Simulation summary

## SnAu2Pd3As2 (Cm, No. 8)
PET-MAD-S 1.6 (machine-learned potential) results
remark: doubtful: it relaxed to a cell whose proportions differ from the given one's by over 8%
S-wave velocity of the polycrystalline material: 1.268 km/s
elastic-constant Debye temperature T_D: 162.8 K

## ordered Y3Mg1.5Zn0.5Ga (Cm, No. 8)
r²SCAN results
S-wave velocity of the polycrystalline material: 2.711 km/s
elastic-constant Debye temperature T_D: 307.3 K

## Rb5KBr6 (Cm, No. 8)
PET-OMAD-S+D3(BJ) (machine-learned potential) results
S-wave velocity of the polycrystalline material: 1.368 km/s
elastic-constant Debye temperature T_D: 137.2 K

## Sn2In4Ag2Au3Cu (Fmm2, No. 42)
PET-OMAD-S (machine-learned potential) results
S-wave velocity of the polycrystalline material: 1.161 km/s
elastic-constant Debye temperature T_D: 140.3 K

## ordered Cd0.25Zn0.5Hg0.25S0.25Te0.75 (Amm2, No. 38)
PBEsol results
S-wave velocity of the polycrystalline material: 1.714 km/s
elastic-constant Debye temperature T_D: 187.2 K

## NiCu3Te3Se (R3m, No. 160)
MACE-MPA-0 (machine-learned potential) results
S-wave velocity of the polycrystalline material: 1.222 km/s
elastic-constant Debye temperature T_D: 139.8 K

## MnFe3B4 (Pc)
MACE-MPA-0 (machine-learned potential) results
S-wave velocity of the polycrystalline material: 5.037 km/s
elastic-constant Debye temperature T_D: 835.0 K

## Ag3Pt2Pd3 (Amm2, No. 38)
PET-OMAD-S (machine-learned potential) results
S-wave velocity of the polycrystalline material: 1.992 km/s
elastic-constant Debye temperature T_D: 268.6 K

## ordered Ni2BiSbAs1.5P0.5 (P1, No. 1)
PET-OMat-S (machine-learned potential) results
S-wave velocity of the polycrystalline material: 2.114 km/s
elastic-constant Debye temperature T_D: 265.7 K

## ordered Hf2NiAs0.5P0.5 (P-1, No. 2)
MACE-MPA-0 (machine-learned potential) results
S-wave velocity of the polycrystalline material: 2.496 km/s
elastic-constant Debye temperature T_D: 324.9 K

## Mg2Hg2SeS3 (Pm)
PBEsol results
S-wave velocity of the polycrystalline material: 1.756 km/s
elastic-constant Debye temperature T_D: 202.1 K

## Al2Ga4N3AsP2 (R3, No. 146)
SevenNet-l3i5 (machine-learned potential) results
S-wave velocity of the polycrystalline material: 2.416 km/s
elastic-constant Debye temperature T_D: 321.1 K

## Cd2ZnBeSeTe3 (Cm, No. 8)
r²SCAN results
S-wave velocity of the polycrystalline material: 1.907 km/s
elastic-constant Debye temperature T_D: 207.8 K

## Hf2Sc5LuN8 (Immm, No. 71)
PET-OMat-S (machine-learned potential) results
S-wave velocity of the polycrystalline material: 4.574 km/s
elastic-constant Debye temperature T_D: 660.7 K

## ordered Mg0.5Cd0.25Hg0.25Se (Cm, No. 8)
PBEsol results
S-wave velocity of the polycrystalline material: 1.689 km/s
elastic-constant Debye temperature T_D: 188.2 K

## PdAg2Y3Si2Ge (Amm2, No. 38)
PET-OMat-S (machine-learned potential) results
S-wave velocity of the polycrystalline material: 2.646 km/s
elastic-constant Debye temperature T_D: 323.2 K